Computed values

* (100)-oriented orthorhombic PdIrSi2 surface (Pmn2_1), film thickness 7.0 Å: DFT-PBEsol WF 4.80 eV
* (0001)-oriented beta-molybdenum disilicide surface (P6_222), film thickness 6.6 Å: DFT-PBE E_surf 2.03 J m⁻²